1. clean Si0.5Ge0.5(001)-2×1, strained to the lattice of Si (−2.0%), reaction SiH2Cl2(g) → SiHCl2* + H* (dissociative adsorption; SiHCl2 goes to the Si atom and H to the Ge atom) at the two atoms of one dimer (bare Si and bare Ge), 2.36 nm² cell: RPBE//r²SCAN+rVV10 (remark: r2SCAN+rVV10 missed its lab check on barriers; one random arrangement of the alloy) activation barrier (from the adsorbed state) 0.50 eV, transition-state energy (relative to the separated reactants) 0.62 eV, reverse barrier 1.82 eV, overall barrier (largest rise from any state to a later one) 0.62 eV
2. clean (0001) facet of α-Al2O3, etch step CCl4(g) → CCl3 (near the surface, with no covalent bond to it) + Cl (on 1 Al), where the CCl3 is held as a cation (CCl4 breaking its C-Cl bond), 1.37 nm² surface cell: rev-vdW-DF2//r²SCAN+rVV10 (remark: not checked against measurements) activation barrier (from the adsorbed state) 0.35 eV, transition-state energy (relative to the separated reactants) -0.27 eV, overall barrier (largest rise from any state to a later one) 0.35 eV